DFT results

[GGA-PBEsol] CaCoSb2 (P4/nmm), (101) surface, 7.8 Å film: surface energy per unit area = 0.70 J/m2
[HSE] La2Pd2O5(110) surface (P42/m, tetragonal), t_film = 9.4 Å: surface energy per unit area = 1.16 J/m2
[HSE] LaMn3Ge2(10-10) surface (P63/mmc, hexagonal), t_film = 3.5 Å (remark: doubtful: it includes the strain energy of another functional's geometry): surface energy per unit area = 0.69 J/m2
[r²SCAN] Ca5PdAg4(101) surface (P4/mmm, tetragonal), t_film = 3.5 Å: surface energy per unit area = 0.83 J/m2
[PET-OMat-S (machine-learned potential)] MgPb2SSe2(11-20) surface (P3m1, trigonal), t_film = 8.2 Å: surface energy per unit area = 0.22 J/m2
[GGA-PBEsol] InGaAl2O6(001) surface (C2/c, monoclinic), t_film = 5.2 Å: surface energy per unit area = 1.15 J/m2
[SevenNet-l3i5 (machine-learned potential)] dipalladium silicide (Pd2Si) (P4/nmm, tetragonal), (100)-oriented surface, t_film = 3.7 Å: surface energy per unit area = 1.02 J/m2
[HSE] V3PtN(100) surface (C2/m, monoclinic), t_film = 8.8 Å (remark: doubtful: it includes the strain energy of another functional's geometry): surface energy per unit area = 2.72 J/m2
[GGA-PBEsol] CaMgCu(100) surface (Pbcm, orthorhombic), t_film = 17.1 Å: surface energy per unit area = 0.70 J/m2
[r²SCAN] TaNbMoP3 (Cm), (010) surface, 8.2 Å film: surface energy per unit area = 2.56 J/m2
[r²SCAN] Ga8Al3(100) surface (C2/m, monoclinic), t_film = 8.5 Å (remark: doubtful: the cells may differ in a second way, such as a distortion that only some of them made, so their differences needn't come from the stated change): surface energy per unit area = 0.53 J/m2
[HSE] aluminium (Al) (P4132, cubic), (001)-oriented surface, t_film = 5.2 Å (remark: doubtful: it includes the strain energy of another functional's geometry): surface energy per unit area = 0.90 J/m2; vs experimental value: Al (Fm-3m): mean surface energy = 1.08 J/m² (polycrystal)
[GGA-PBEsol] SrGeN2(110) surface (I-42d, tetragonal), t_film = 6.0 Å: surface energy per unit area = 1.16 J/m2
[HISS] TlHgCl3(100) surface (Pnma, orthorhombic), t_film = 9.1 Å (remark: doubtful: it includes the strain energy of another functional's geometry): surface energy per unit area = 0.15 J/m2
[DFT-LDA] Sc3O(10-10) surface (R-3c, rhombohedral), t_film = 8.1 Å (remark: doubtful: it includes the strain energy of another functional's geometry): surface energy per unit area = 1.49 J/m2
[r²SCAN+rVV10] Ba2AgCu(010) surface (P21/m, monoclinic), t_film = 6.9 Å: surface energy per unit area = 0.58 J/m2
[DFT-LDA] InGa4P2Sb3(11-20) surface (R3m, rhombohedral), t_film = 8.4 Å (remark: doubtful: it includes the strain energy of another functional's geometry): surface energy per unit area = 0.63 J/m2
[r²SCAN] Cu2HgGeSTe3(010) surface (Cm, monoclinic), t_film = 8.5 Å: surface energy per unit area = 0.38 J/m2
[GGA-PBEsol] BaSrMg2Bi4(100) surface (I4mm, tetragonal), t_film = 11.6 Å: surface energy per unit area = 0.66 J/m2
[rMS-RPBEl] HfTa2MoC4(010) surface (C2/m, monoclinic), t_film = 4.7 Å (remark: doubtful: it includes the strain energy of another functional's geometry): surface energy per unit area = 3.20 J/m2
[HISS] PtAu3(11-20) surface (P-6m2, hexagonal), t_film = 7.0 Å (remark: doubtful: it includes the strain energy of another functional's geometry): surface energy per unit area = 1.26 J/m2
[GGA-PBEsol] K2TiBr4I2(001) surface (C2/m, monoclinic), t_film = 6.2 Å: surface energy per unit area = 0.06 J/m2
[optB88-vdW] Ti2Nb2C3N(11-20) surface (R-3m, rhombohedral), t_film = 7.7 Å (remark: doubtful: it includes the strain energy of another functional's geometry): surface energy per unit area = 3.31 J/m2
[DFT-LDA] LaPd2SbP (P4/nmm), (100) surface, 4.5 Å film (remark: doubtful: it includes the strain energy of another functional's geometry): surface energy per unit area = 1.07 J/m2
[GGA-PBEsol] SrCuMnTe3(010) surface (P21/m, monoclinic), t_film = 4.1 Å: surface energy per unit area = 0.30 J/m2
[HSE] Mn2TiSe4(010) surface (Cm, monoclinic), t_film = 5.2 Å (remark: doubtful: it includes the strain energy of another functional's geometry): surface energy per unit area = 0.44 J/m2
[r²SCAN] ordered PbSe0.5Te0.5(11-20) surface (R3m, rhombohedral), t_film = 6.5 Å: surface energy per unit area = 0.31 J/m2
[HSE12s+SOC] TiTaAlN(11-20) surface (P-6m2, hexagonal), t_film = 7.5 Å (remark: doubtful: it includes the strain energy of another functional's geometry): surface energy per unit area = 2.42 J/m2
[r²SCAN+rVV10] TaCo4Ga3(100) surface (I4/mmm, tetragonal), t_film = 8.2 Å: surface energy per unit area = 2.25 J/m2
[GGA-PBEsol] PdZnIn4 (P4/mmm), (101) surface, 14.8 Å film: surface energy per unit area = 0.74 J/m2
[PET-OMAD-S (machine-learned potential)] Mg5TiIr6(001) surface (Immm, orthorhombic), t_film = 19.5 Å: surface energy per unit area = 1.80 J/m2
[HSEsol+SOC] BaIrIn2(110) surface (Cmcm, orthorhombic), t_film = 12.3 Å (remark: doubtful: it includes the strain energy of another functional's geometry): surface energy per unit area = 1.03 J/m2